Simulation summary

[PBEsol] Mg4Sn3GeAs8 (P1), +2% uniaxial strain along [001]: cell volume per atom = 27.0 Å3/atom
[PBEsol] In3GaAl2As6 (C222): E_f = -0.28 eV atom⁻¹
[MN15-L] Bi2CuK5 (R-3m): calculated electronic band gap = 0.31 eV
[r2SCAN] Al3Pd4Hf (R-3m), (0001) in-plane biaxial strain of -3%, no out-of-plane cell relaxation: avg. NN distance rNN = 2.587 Å, shortest Hf–neighbor distance in the first coordination shell = 2.699 Å, longest Hf–X distance (X = first-shell neighbor) = 2.771 Å
[vdW-DF2] Sn2CoMg (Cmcm): cell volume per atom = 21.6 Å3/atom
[PET-OMat-S (machine-learned potential)] AuNi2CrN (P4/mmm) (remark: not the ground state): K0 = 170 GPa
[PET-OMat-S (machine-learned potential)] TiAuAl (P63/mmc): cell volume per atom = 16.5 Å3/atom
[SCAN] Mg4Pt2GaSn (P-6m2), +1% uniaxial strain along [1-100]: density of states N(E) averaged over approximately EF ± 0.2 eV = 0.176 states/eV per atom
[HSE06] SnGa4Sb2Te (Fmm2), Fmm2 ordering: calculated electronic band gap = 0.34 eV
[r2SCAN] calcium metagermanate wollastonite, +0.8% (001) biaxial strain: longest Ge–X distance (X = first-shell neighbor) = 1.804 Å, strain perpendicular to the (001) plane = -0.624 %
[PET-MAD-S 1.6 (machine-learned potential)] Cu6WTi2 (P6/mmm): K0 = 151 GPa
[r2SCAN] CsNa2Au3Sb2 (R-3m): E_f = -0.49 eV atom⁻¹
[PBEsol] PrRbS2 (R-3m): density of states N(E) averaged over approximately EF ± 0.2 eV = 2.090 states/eV per atom, average vF = 0.426 10⁵ m/s, electron spin polarization in an energy window around EF = 100 %, maximum local spin moment = 1.906 μB
[PBEsol] Ni3Mg2Ba (P4/mmm): K0 = 62 GPa
[PET-OMat-S (machine-learned potential)] AuGeSb (F-43m) (remark: without LO-TO splitting): ω_max(Γ) = 101 cm⁻¹
[LMBJ] Y2MgSe4 (Fmm2) (remark: doubtful: a label or description may not fit the structure that was computed): calculated electronic band gap = 0.15 eV